Task: estimate the HSE06 result for InGa₄AsP₄ in No. 160.
Answer: theoretical smallest direct gap 1.671 eV and harmonic mean of the directional hole effective masses 0.243 m_0

Task: estimate the r2SCAN+D3(BJ) result for HfZrGe₂O₈ in No. 119 ((100) in-plane biaxial strain of +3%).
Answer: mean clamped-ion dielectric constant 4.152 and static refractive index n(0) averaged over directions 2.038

Q: What does PBEsol+U give for GdYIr₃Ga in No. 160 (at a pressure of 12 GPa)?
A: The DOS within ~0.2 eV of EF is 0.527 states/eV per atom, the spin polarization near EF is 2.44 % and the highest spin moment of any atom is 6.916 μB.

Q: What does r2SCAN+SOC give for ordered Ge₀.₅Si₂.₅C in No. 160?
A: The cell volume per atom is 15.1 Å^3/atom.

Q: What does r²SCAN give for Sr₂Zn₂BiSbF₂ in No. 99 (lattice fixed to that of Ba₂Zn₂BiSbF₂)?
A: The min. optical phonon freq. at Γ (imag. as negative) is 29.30 cm-1.

Task: estimate the PBEsol result for Ga₃AlPAs₃ in No. 156 ((0001) in-plane biaxial strain of +1%).
Answer: cell volume per atom 22.4 Å^3/atom

Task: estimate the AM05 result for BeAlB in No. 216.
Answer: cell volume per atom 10.1 Å^3/atom

Task: estimate the r²SCAN result for Mo₆RuNi in No. 200.
Answer: theoretical energy band gap 0.00 eV

Q: What does r2SCAN+D3(BJ) give for Hf2TiS3Se2Te in Cm?
A: The theoretical energy band gap is 0.00 eV.

Q: What does r²SCAN give for TaFeNiAl in F-43m?
A: The DOS within ~0.2 eV of EF is 0.228 states/eV per atom, the ⟨vF⟩ is 2.997 10⁵ m/s, the spin polarization near EF is 69.63 % and the highest spin moment of any atom is 1.419 μB.

Task: estimate the LDA result for ordered SnTe₁.₂₅Se₀.₇₅ in No. 156.
Answer: ΔEf -0.19 eV atom⁻¹

Q: What does LDA give for Pb₃CdS₂Se₂ in No. 160?
A: The cell volume per atom is 24.4 Å^3/atom.

Task: estimate the r²SCAN result for chalcopyrite zinc silicon diphosphide (uniaxial strain ∥ [100]: +1.6%).
Answer: cell volume per atom 19.0 Å^3/atom

Task: estimate the HSE06 result for Zr₂MoAu in No. 225.
Answer: cell volume per atom 18.9 Å^3/atom

Q: What does SCC-DFTB (tight binding) give for hcp elemental silver ([11-20], [0001] shear strain component = +1.5%) (remark: without LO-TO splitting)?
A: The highest-frequency Γ mode without LO–TO splitting is 108 cm-1.

Task: estimate the SCAN+rVV10 result for Hf₂NbAl in No. 123.
Answer: DOS within ~0.2 eV of EF 1.113 states/eV per atom and ⟨vF⟩ 2.971 10⁵ m/s

Q: What does GFN1-xTB (tight binding) give for SnGeSi₄ in No. 156 (uniaxial strain ∥ [0001]: +1.6%)?
A: The elastic strain energy is 2.347 meV per atom and the σ_uniaxial (tensile > 0) is 1.876 GPa.

Task: estimate the HSE06 result for BaCa2S3 in Immm.
Answer: theoretical energy band gap 3.23 eV

Task: estimate the mBEEF result for AgAuSn₈ in No. 21.
Answer: DOS within ~0.4 eV of EF 0.424 states/eV per atom

Q: What does PBEsol give for SrLaRu2Sn2 in P4mm?
A: The min. optical phonon freq. at Γ (imag. as negative) is 75.63 cm-1, the phonon-limited basal-plane resistivity at room temperature is 103.9 μΩ cm, the phonon-induced electrical resistivity in the c direction at room temperature is 103.2 μΩ cm, the λ is 0.463 and the electronic MFP λe (T = 300 K) is 2.397 nm.

Task: estimate the WC result for Hf₄ZnGaN₂ in No. 187.
Answer: ΔEf -1.26 eV atom⁻¹

Q: What does PBEsol give for ordered Si₀.₅Ge₀.₅ in No. 51?
A: The cell volume per atom is 21.3 Å^3/atom.

Q: What does PBEsol give for Sr₂PtNi₃ in No. 166?
A: The DOS within ~0.2 eV of EF is 0.847 states/eV per atom, the Hill shear modulus is 41.64 GPa, the VRH Young's modulus is 109.8 GPa, the elastic tensor component C11 is 153.6 GPa, the elastic tensor component C12 is 70.80 GPa and the elastic tensor component C13 is 73.06 GPa.

Task: estimate the HISS result for TaNiCu₄ in No. 216.
Answer: min. optical phonon freq. at Γ (imag. as negative) 80.00 cm-1

Task: estimate the HSE06 result for RbCaIrH₆ in No. 216.
Answer: cell volume per atom 12.9 Å^3/atom

Q: What does PBEsol give for Cs₄KClI₄ in No. 71?
A: The ΔEf is -1.74 eV atom⁻¹.

Task: estimate the PET-OMat-S (machine-learned potential) result for Sc₂TiMnAu₈ in No. 139.
Answer: min. optical phonon freq. at Γ (imag. as negative) 45.44 cm-1

Q: What does r²SCAN give for Fe2P2O7 in C2/m?
A: The average distance from Fe to its 6 nearest neighbors is 2.145 Å.

Q: What does PBEsol give for K₂CdSiS₃Te in No. 8 (remark: without LO-TO splitting)?
A: The highest-frequency Γ mode without LO–TO splitting is 516 cm-1.

Q: What does HSEsol give for CrB-type YGe ((001) in-plane biaxial strain of -1.6%)?
A: The cell volume per atom is 21.5 Å^3/atom.

Q: What does r²SCAN give for InGaAl2P4 in Amm2?
A: The min. optical phonon freq. at Γ (imag. as negative) is 66.26 cm-1, the average lattice thermal conductivity at room temperature is 32.85 W/m·K and the Tr(κL)/3 at room temperature with zero isotopic mass variance is 33.23 W/m·K.

Q: What does PBEsol give for NbRuC in P3m1?
A: The cell volume per atom is 12.6 Å^3/atom.